[r2SCAN] Y2Ni3Rh (R-3m): imaginary dielectric function ε_2 (interband only) at 3 eV = 14, imaginary dielectric function ε_2 (interband only) at 5 eV = 7.8
[r2SCAN] La₂IrZn₅ (Cmcm, #63): imaginary dielectric function ε_2 (interband only) at 3 eV = 12, imaginary dielectric function ε_2 (interband only) at 5 eV = 7.4
[r²SCAN+rVV10] Ba₂AgSb₃ (Fmmm, #69): imaginary dielectric function ε_2 (interband only) at 3 eV = 11, imaginary dielectric function ε_2 (interband only) at 5 eV = 6.0
[r2SCAN] Ba₃Zn₄ (Cmcm, #63): imaginary dielectric function ε_2 (interband only) at 0.5 eV = 63, imaginary dielectric function ε_2 (interband only) at 0.75 eV = 52, imaginary dielectric function ε_2 (interband only) at 1 eV = 39, imaginary dielectric function ε_2 (interband only) at 1.25 eV = 29, imaginary dielectric function ε_2 (interband only) at 1.5 eV = 21, imaginary dielectric function ε_2 (interband only) at 2 eV = 13
[r2SCAN] Ca₂Cu₃GaAl₄ (P-4m2, #115): imaginary dielectric function ε_2 (interband only) at 0.5 eV = 82, imaginary dielectric function ε_2 (interband only) at 0.75 eV = 44, imaginary dielectric function ε_2 (interband only) at 1 eV = 23, imaginary dielectric function ε_2 (interband only) at 1.25 eV = 16, imaginary dielectric function ε_2 (interband only) at 1.5 eV = 17, imaginary dielectric function ε_2 (interband only) at 2 eV = 13
[r2SCAN] Sr2Pt5Cu5 (Pmmm): imaginary dielectric function ε_2 (interband only) at 0.5 eV = 17, imaginary dielectric function ε_2 (interband only) at 0.75 eV = 13, imaginary dielectric function ε_2 (interband only) at 1 eV = 20, imaginary dielectric function ε_2 (interband only) at 1.25 eV = 35, imaginary dielectric function ε_2 (interband only) at 1.5 eV = 35, imaginary dielectric function ε_2 (interband only) at 2 eV = 26
[r2SCAN] PdAl6 (Cmcm): imaginary dielectric function ε_2 (interband only) at 0.5 eV = 167, imaginary dielectric function ε_2 (interband only) at 0.75 eV = 116, imaginary dielectric function ε_2 (interband only) at 1 eV = 84, imaginary dielectric function ε_2 (interband only) at 1.25 eV = 55, imaginary dielectric function ε_2 (interband only) at 1.5 eV = 43, imaginary dielectric function ε_2 (interband only) at 2 eV = 27
[r2SCAN] TiCrC (P-62m, #189): imaginary dielectric function ε_2 (interband only) at 3 eV = 20, imaginary dielectric function ε_2 (interband only) at 5 eV = 11
[r2SCAN] ZrCo₂SiB (I4mm, #107): imaginary dielectric function ε_2 (interband only) at 0.5 eV = 53, imaginary dielectric function ε_2 (interband only) at 0.75 eV = 30, imaginary dielectric function ε_2 (interband only) at 1 eV = 25, imaginary dielectric function ε_2 (interband only) at 1.25 eV = 28, imaginary dielectric function ε_2 (interband only) at 1.5 eV = 25, imaginary dielectric function ε_2 (interband only) at 2 eV = 17
[r2SCAN] Zr₂TiNb (Fm-3m, #225): imaginary dielectric function ε_2 (interband only) at 0.5 eV = 42, imaginary dielectric function ε_2 (interband only) at 0.75 eV = 56, imaginary dielectric function ε_2 (interband only) at 1 eV = 42, imaginary dielectric function ε_2 (interband only) at 1.25 eV = 25, imaginary dielectric function ε_2 (interband only) at 1.5 eV = 18, imaginary dielectric function ε_2 (interband only) at 2 eV = 12
[r2SCAN] Tl2O3 (Ia-3): imaginary dielectric function ε_2 (interband only) at 0.5 eV = 1.6, imaginary dielectric function ε_2 (interband only) at 0.75 eV = 1.2, imaginary dielectric function ε_2 (interband only) at 1 eV = 1.2, imaginary dielectric function ε_2 (interband only) at 1.25 eV = 2.7, imaginary dielectric function ε_2 (interband only) at 1.5 eV = 2.9, imaginary dielectric function ε_2 (interband only) at 2 eV = 3.0
[r2SCAN] Sr3Ge3Si (C2/m): imaginary dielectric function ε_2 (interband only) at 0.5 eV = 18, imaginary dielectric function ε_2 (interband only) at 0.75 eV = 22, imaginary dielectric function ε_2 (interband only) at 1 eV = 19, imaginary dielectric function ε_2 (interband only) at 1.25 eV = 17, imaginary dielectric function ε_2 (interband only) at 1.5 eV = 14, imaginary dielectric function ε_2 (interband only) at 2 eV = 13